formula & symmetry & case & theory & remark & result \\
\hline
orthorhombic Ba$_{2}$Ga$_{3}$Sn$_{5}$ & #21 & Pb$_\text{Sn}$ center (site 1 of 4), sublattice concentration 1/15 & HSE06 & - & ΔE$_{sub}$ 0.14 eV \\
tetragonal Ag$_{2}$Au$_{9}$Sn & #123 & neutral V$_\text{Ag}$ center, 24-atom simulation cell & PBEsol & - & density of states N(E) averaged over approximately E$_{F}$ ± 0.4 eV 0.360 states/eV per atom \\
tetragonal AuPdTi(100) & #107 & 8.3 Å thick & HSE06 & - & density of states N(E) averaged over approximately E$_{F}$ ± 0.2 eV 0.477 states/eV per atom \\
tetragonal Co$_{3}$Fe$_{5}$ & #123 & neutral Fe$_\text{Co}$ center (site 2 of 2), 32-atom simulation cell & r2SCAN+rVV10 & - & density of states N(E) averaged over approximately E$_{F}$ ± 0.4 eV 0.352 states/eV per atom; degree of spin polarisation around E$_{F}$ -24.30 %; total spin magnetic moment of the cell 77.42 μB; maximum local spin moment 2.964 μB \\
PdZrWSe6 & - & As substituting for Se (site 4 of 6) in a sheet, 1 in 18 & LDA & - & density of states N(E) averaged over approximately E$_{F}$ ± 0.4 eV 0.286 states/eV per atom \\
orthorhombic Pd$_{2}$SbSr & #62 & - & TM & - & density of states N(E) averaged over approximately E$_{F}$ ± 0.4 eV 0.334 states/eV per atom \\
LaTa2Fe3 & P4/mmm & (110) surface, 8.6 Å film & r2SCAN & doubtful: the cells may be in different spin or electronic states, so their differences needn't come from the stated change & avg. NN distance r$_{NN}$ 2.626 Å; minimum interatomic distance 2.485 Å \\
tetragonal PdSi$_{3}$Sr(100) & #107 & 10.7 Å thick & optPBE-vdW & - & work function Φ 3.86 eV \\
ordered Cd$_{0.8}$Zn$_{0.2}$S & - & film with its surfaces parallel to the (010) planes, ~10 Å slab cut parallel to {110} of the cubic parent structure, with O occupying the outermost S sites & r2SCAN & - & electron affinity χ 4.14 eV \\
cubic BC$_{4}$CuN$_{4}$ & #215 & Br$_\text{N}$ center, sublattice concentration 1/16 & vdW-DF-C09 & doubtful: it includes the strain energy of another functional's geometry & ΔE$_{sub}$ 2.85 eV \\
Mg2La3Pt2AuIn & Amm2 & (010) surface, 19.7 Å film & r2SCAN & - & work function Φ 2.75 eV \\
tetragonal Ru$_{2}$TaTi$_{3}$ & #123 & neutral V$_\text{Ti}$ center (8-fold site), 24-atom simulation cell & r2SCAN & - & average outward displacement of the defect's nearest neighbors 0.008 Å; largest displacement of a host atom 0.147 Å \\
trigonal CdHg$_{2}$S$_{6}$Zn$_{3}$ & #156 & In$_\text{Zn}$ center (site 1 of 3), sublattice concentration 1/12 & optB88-vdW & doubtful: it includes the strain energy of another functional's geometry & ΔE$_{sub}$ 0.94 eV \\
monoclinic ordered Sc$_{0.4}$In$_{0.2}$Ga$_{0.4}$N(010) & #12 & 9.0 Å thick & HSE06 & - & theoretical E$_{g}$^dir 2.829 eV \\
monoclinic P$_{4}$V(001) & #15 & 5.4 Å thick & HSE06 & doubtful: it includes the strain energy of another functional's geometry & γ$_{surf}$ 0.95 J/m² \\
rhombohedral Ir$_{2}$RhSc$_{4}$ & #166 & - & PBEsol & - & density of states N(E) averaged over approximately E$_{F}$ ± 0.2 eV 0.551 states/eV per atom \\